When WCl5 adsorbed on a full inhibitor layer of bis(dimethylamino)dimethylsilane (bound by SiMe2(NMe2)2 → SiC4H12N* + C2H6N*; 1.3 per nm²) on clean (110) surface of tungsten (1.48 nm² supercell) is calculated with optB88-vdW//r²SCAN+rVV10 (remark: not checked against measurements; it binds more strongly between the inhibitors; the adsorbed precursor is ionized, so this holds only at about one per cell), the molecular adsorption energy (negative if bound) is -1.39 eV.
We ran r²SCAN on r²SCAN+rVV10 geometries on an O atom (in C5H6OZr; bonded to H and Zr, and to Zr of the surface) of the adsorbed product of the step (O)2Zr(C5H5)(NMe2)* + H2O → (O)2Zr(C5H5)(OH)* + HNMe2 (earlier: ZrCp(NMe2)3 binds at O-H and loses NMe2 as HNMe2, then the grafted group loses NMe2 as HNMe2 to another O-H) on monoclinic ZrO₂(1̄11) hydroxylated to 4.5 bridged OH groups/nm² (θ = 0.75 nm⁻²) (remark: the product may have lower forms) and found that its Bader charge of O (ground state) is -1.32 e, its Bader charge of O (with the core hole, counting its charge) is -0.84 e and its adsorbate's gain of Bader electrons with the core hole (which overstates the charge transfer) is 0.25.
When the reaction O-H* + AlMe2(OiPr) → O-AlMe(OiPr)* + CH4 (AlMe2(OiPr) = isopropoxodimethylaluminium) at a full inhibitor layer of bis(dimethylamino)dimethylsilane (bound by SiMe2(NMe2)2 + H* → SiC4H12N* + C2H7N; 2.1 per nm²), less one molecule per cell, on amorphous SiO2 with 4.1 OH per nm² (1.45 nm² cell, gas at 10 Pa) is calculated with transition-state theory on ωB97M-V//r²SCAN+rVV10 (remark: not checked against measurements; one patch of a glass that a learned potential made; the reference layer relaxed to a lower form; the slab has a lower form; with estimated vibrations), the log10 of the net rate per site in s⁻¹, ignoring competing reactions (150 °C) is -3.4, the log10 of the net rate per site in s⁻¹, ignoring competing reactions (250 °C) is -1.1 and the log10 of the net rate per site in s⁻¹, ignoring competing reactions (350 °C) is -1.4.
When a Ga atom (bonded to 5 O; 2.98 Å from the defect) at interstitial H (charge -1; as a hydroxyl; nearest metals Zn at 2.5 Å, In at 2.5 Å, Zn at 2.6 Å, Zn at 2.6 Å and In at 2.7 Å) in amorphous In-Ga-Zn-O (In:Ga:Zn = 1:1:4) is calculated with LAK on r²SCAN geometries (remark: such values missed their lab check; a learned potential made the glass; it may ionize in a larger cell; metals trap two of the electrons, and in HSE06 such forms are almost never as stable as charge +1; includes a lasting rearrangement of the glass; the sign means little, as η is near 1), the quadrupole coupling C_Q of ⁷¹Ga is -21.7 MHz.
We ran r²SCAN-D4//ωB97X-D3(BJ) on the gas-phase electron-impact dissociative ionization Co(O)H + e⁻ → O⁺ + CoH + 2e⁻ (remark: not checked against measurements) and found that its thermochemical threshold energy at 0 K is 18.11 eV.
We ran PBEsol on the Ca adatom on Ca-terminated CrB-type CaSi(010) (ideal cut, lowest-energy termination) (remark: the same calculation in r2SCAN missed its lab check on pure metals' adatoms) and found that its migration barrier (along [001]) is 0.36 eV, its activation energy of diffusion, formation plus migration (along [001], stoichiometric crystal at 300 °C) is 2.06 eV, its migration barrier (across [001]) is 0.65 eV and its activation energy of diffusion, formation plus migration (across [001], stoichiometric crystal at 300 °C) is 2.35 eV.
When a Cl atom (bonded to 3 Ru of the surface; one of 3 alike) of reacted MoOCl4 (split into ClMoO (on Ru) and 3 × Cl (on Ru)) on pristine ruthenium (0001) substrate (θ = 0.99 nm⁻²) is calculated with r²SCAN ΔSCF on r²SCAN+rVV10 geometries (remark: its lab check passed, but had no case like this; other products may be lower), the core-level Cl 2p3/2 binding energy (from the Fermi level, calibrated to one measured line) is 198.83 eV.
We ran r²SCAN+rVV10 on rescaled rev-vdW-DF2 geometries on a single ruthenium atom substituted into the molybdenum lattice 0.7 Å beneath the (111) face (remark: the same calculation in rev-vdW-DF2 missed its lab check on pure metals) and found that its substitution energy (Ru taken from solid Ru, Mo returned to solid Mo) is 0.06 eV and its segregation energy (from the like site 5.2 Å deep, negative if this site is favored) is -0.51 eV.
When Si substituting for Co at the coincidence interface of B20 CoSi(001) with TiN(001) (Co-site antisite (0.9 Å from the interface plane, one per 0.77 nm²), 4:9 commensurate cells, misorientation 0°, TiN strains -2.4% and -2.4%) is calculated with r2SCAN (remark: not checked against measurements; an idealized interface, with no sites tried inside the TiN; the host has moments that may be an artifact; the interface was relaxed in a higher electronic state), the segregation energy from a substitutional site in bulk CoSi (negative if bound) is -1.69 eV.
When gaseous LuH2 (name: lutetium dihydride) is calculated with ωB97M-V//ωB97X-D3(BJ), the Lu 6s share of the orbital emptied by vertical ionization is 49 %, the Lu 5d share of the orbital emptied by vertical ionization is 19 %, the H 1s share of the orbital emptied by vertical ionization is 12 %, the share of the orbital emptied by vertical ionization that lies outside the free atoms' occupied shells is 20 % and the root-mean-square radius of the orbital emptied by vertical ionization is 1.9 Å.
We ran RPBE//rev-vdW-DF2 on Co(CO)₂ adspecies on the Si termination of CoSi₂(111) (remark: the same calculation in rev-vdW-DF2 missed its lab check) and found that its formation energy (against Co(s), CH4(g), H2O(g) and H2(g)) is 2.75 eV.
When AlMe2Cl on clean TiN(100) (not dissociated, surface concentration 0.86E14 cm-2) is calculated with r²SCAN+rVV10, the shortest bond from adsorbate C to surface Ti is 2.65 Å, the shortest bond from adsorbate Cl to surface Ti is 2.63 Å, the shortest bond from adsorbate Al to surface N is 1.92 Å, the largest change in Al-Cl bond length on adsorption is 0.117 Å and the largest change in Al-C bond length on adsorption is 0.057 Å.
When gaseous Sn(SH)4 (name: tetrakis(sulfanyl)tin) is calculated with B2GP-PLYP-D3(BJ)//ωB97X-D3(BJ) (remark: not checked against measurements), the vertical ionization energy is 9.70 eV, the adiabatic ionization energy is 8.93 eV, the vertical electron affinity is 0.43 eV, the adiabatic electron affinity is 1.53 eV and the anion vertical detachment energy is 2.69 eV.
When the initial uptake of tetraisopropoxohafnium with no inhibitor on amorphous MoO₃ slab model of molybdenum native oxide with 4.1 OH/nm² compared to an amorphous SiO₂ slab with 4.1 OH/nm² (gas-phase precursor at a pressure of 10 Pa) is calculated with transition-state theory on rev-vdW-DF2//r²SCAN+rVV10 (no better than guessing on published processes) (remark: this method missed its lab check on sticking probabilities; first steps on ideal surfaces, not a film's selectivity; one patch of a glass that a learned potential made; the slab has a lower form; this approach missed its lab check on selectivity; uptake on oxidised Mo may be too high), the log10 of the uptake rate on oxidised Mo over that on SiO2 (150 °C) is 0.0, the log10 of the uptake rate on oxidised Mo over that on SiO2 (250 °C) is 0.0 and the log10 of the uptake rate on oxidised Mo over that on SiO2 (350 °C) is 0.2.
When MoCl5 adsorbed on a full inhibitor layer of bis(dimethylamino)dimethylsilane (bound by SiMe2(NMe2)2 → SiC6H17N2* + ½ H2; 1.2 per nm²), less one molecule per cell, on bare Pt(111) (1.67 nm² cell) is calculated with optB88-vdW//r²SCAN+rVV10 (remark: not checked against measurements; its electronic state is in doubt), the molecular adsorption energy (negative if bound) is -2.91 eV.
We ran PBE0-D3(BJ)//ωB97X-D3(BJ) on dissociative electron attachment to gas-phase SeHI yielding H⁻ and SeI (remark: not checked against measurements) and found that its thermochemical threshold energy at 0 K is 2.26 eV.
When an In atom (neighbours O at 2.11, 2.13, 2.19 and 2.19 Å; nearest metal Zn at 3.05 Å; 1.94 Å from the defect) with the most spin in its sphere at an O vacancy (charge +1; the missing O was bonded to 3 In; nearest metals In at 1.9 Å, In at 2.2 Å, In at 2.9 Å, Zn at 3.1 Å and Zn at 3.2 Å) in amorphous In-Zn-O with In:Zn = 1:5 is calculated with HSE06 on r²SCAN geometries (remark: not checked against measurements; a learned potential made the glass; it may ionize in a larger cell; this method's Ga and In couplings were 30 to 70% too small in two measured radicals; the isotropic part lacks core polarization; this form is never the stable one in HSE06), the isotropic ¹¹⁵In hyperfine coupling is 2015 MHz, the principal ¹¹⁵In hyperfine value (smallest in size) is 1958 MHz, the principal ¹¹⁵In hyperfine value (middle in size) is 1965 MHz and the principal ¹¹⁵In hyperfine value (largest in size) is 2123 MHz.
When the reaction CHC* → C2* + H* on Al-terminated θ-CuAl2(001) is calculated with harmonic transition-state theory on r²SCAN+rVV10//rev-vdW-DF2 (remark: the same calculation in rev-vdW-DF2 missed its lab check on barriers; the surface itself rearranges), the log10 of the forward rate constant in s⁻¹ (200 °C) is 5.5, the log10 of the forward rate constant in s⁻¹ (300 °C) is 6.9, the log10 of the forward rate constant in s⁻¹ (400 °C) is 7.9 and the log10 of the backward rate constant in s⁻¹ (300 °C, per site at unit coverages) is 9.0.
When an Ir(100) substrate with a pseudomorphic Ti coating is calculated with r²SCAN+rVV10 (remark: this method missed its lab check on wetting), the energy per atom to add monolayer 1 from the unstrained bulk metal (negative if it wets) is -1.28 eV, the energy per atom to add monolayer 2 from the unstrained bulk metal is 0.02 eV, the energy per atom to add monolayer 3 from the unstrained bulk metal is -0.05 eV, the change in surface energy from the first monolayer, against the bulk metal is -2.79 J/m², the binding energy per atom of the first monolayer against free atoms (positive if bound) is 6.16 eV and the energy per atom to bury the first monolayer under the substrate's top layer is -0.81 eV.
When a sulfur interstitial (Sᵢ) in cubic RuSi (ruthenium silicide) (Pm3̄m) (H₂S and H₂ partial pressures of 1 bar each, compound formation neglected) is calculated with RPBE on rescaled r²SCAN geometries (remark: not checked against measurements; the small cell strains the interstitial, raising its energy), the log10 of the solubility in S atoms per host atom (100 °C) is -90.6, the log10 of the solubility in S atoms per host atom (400 °C) is -51.2 and the log10 of the solubility in S atoms per host atom (800 °C) is -32.8.
When the reaction Al(CH3CH(CH2)CH3)3(g) + Rh(CH2CHCH2)(CO)2(g) → RhAl(s) + 3 CH3C(CH2)CH3(g) + 1/2 CH3CHCH2(g) + 1/2 CH2CCH2(g) + 2 CO(g) + 3/2 H2(g) is calculated with optB88-vdW//rev-vdW-DF2 (remark: this method missed its lab check, putting depositions too far uphill), the electronic reaction energy is 1.62 eV, the reaction free energy with each gas at 1 bar (200 °C) is -2.71 eV, the reaction free energy with each gas at 1 bar (300 °C) is -3.49 eV and the reaction free energy with each gas at 1 bar (400 °C) is -4.27 eV.
We ran PBE0-D3(BJ)/SMD//B3LYP-D4 on HF-mediated Si–O bond breaking with H₃O⁺ participation in the oxidized-SiGe model compound SiF₃-OGe(OH)₃ in water (3 extra explicit H2O, [preassociated etchant] = 1 M, associative mechanism) (remark: this method missed its lab check; in ωB97M-V/SMD it lies below a neighboring minimum, so is no barrier from that side) and found that its Gibbs energy of the third transition state relative to the separated reactants (H transfer, 25 °C) is 27.4 kJ/mol.
When an O atom (bonded to 3 In and 1 Zn; 3.19 Å from the defect) at an O vacancy (charge +2; the missing O was bonded to 2 In, 1 Ga and 1 Zn; nearest metals Zn at 2.1 Å, In at 2.5 Å, In at 2.5 Å, Ga at 2.7 Å and In at 3.5 Å) in amorphous In-Ga-Zn-O (In:Ga:Zn = 3:1:1) is calculated with r2SCAN (remark: such values missed their lab check; a learned potential made the glass; includes a lasting rearrangement of the glass), the quadrupole coupling C_Q of ¹⁷O is -2.41 MHz and the field-gradient asymmetry η is 0.51.
When the recoil ejection of OH from the surface of hydroxylated monoclinic HfO2(001), with 7.6 bridging OH per nm² (center-of-mass impulse on OH along the outward normal, with its O atom 0.51 Å below the highest atom and 2 O-Hf bonds to the substrate, cell area 1.06 nm², T = 0 K) is calculated with RPBE on r²SCAN geometries (remark: not checked against measurements), the frozen-atom removal energy (to take neutral OH far away with every atom frozen) is 5.45 eV.